Calculated properties

According to PET-MAD-S 1.6 (machine-learned potential), Ba2Lu2O5 (P4/mmm) (under an applied pressure of 20 GPa) has a shear modulus (VRH average) of 60.70 GPa, a modulus of elasticity (Hill average) of 163.4 GPa, an elastic stiffness c11 of 316.7 GPa, an elastic stiffness c12 of 186.2 GPa, an elastic stiffness c13 of 117.2 GPa and an elastic stiffness c33 of 199.1 GPa.